Ag3SbO4 in P-43n, uniaxial strain ε = +2% along [110] | r2SCAN (remark: without LO-TO splitting) | maximum zone-center phonon frequency (no LO-TO splitting): 683 1/cm
HgF2 in Pnma, uniaxial strain ε = +3% along [100] | PET-OMAD-S+D3(BJ) (machine-learned potential) (remark: without LO-TO splitting) | maximum zone-center phonon frequency (no LO-TO splitting): 380 1/cm
YInS3 in Cmc2_1, in the ScInS3 lattice | HSE06+D3(BJ) (remark: without LO-TO splitting) | maximum zone-center phonon frequency (no LO-TO splitting): 411 1/cm
Cu2InGaS4 in I-4, uniaxial strain ε = -1.5% along [110] | HSE06 (remark: without LO-TO splitting) | maximum zone-center phonon frequency (no LO-TO splitting): 348 1/cm
CaAu2Sn2 in P21/m | PBEsol (remark: without LO-TO splitting) | maximum zone-center phonon frequency (no LO-TO splitting): 174 1/cm
Ag2CuZn in C2/m | HSE06 (remark: without LO-TO splitting) | maximum zone-center phonon frequency (no LO-TO splitting): 188 1/cm
Ga3BP4 in P-4m2 | PBEsol (remark: without LO-TO splitting) | maximum zone-center phonon frequency (no LO-TO splitting): 635 1/cm
Ta2O5 in Cmmm, sheared by +1.2% between the [100] and [010] axes | r2SCAN (remark: without LO-TO splitting) | maximum zone-center phonon frequency (no LO-TO splitting): 860 1/cm
MgAl2HfO6 in R3 | MACE-MPA-0 (machine-learned potential) (remark: without LO-TO splitting) | maximum zone-center phonon frequency (no LO-TO splitting): 691 1/cm
1T-SnSe2 in P-3m1, sheared by +4.5% between the [11-20] and [1-100] axes | optB88-vdW (remark: without LO-TO splitting) | maximum zone-center phonon frequency (no LO-TO splitting): 227 1/cm
TiNiSi4 in R-3m, -1.5% uniaxial strain along [11-20] | r2SCAN (remark: without LO-TO splitting) | maximum zone-center phonon frequency (no LO-TO splitting): 424 1/cm
CaPb2MoO6 in C2/m | r2SCAN (remark: without LO-TO splitting) | maximum zone-center phonon frequency (no LO-TO splitting): 770 1/cm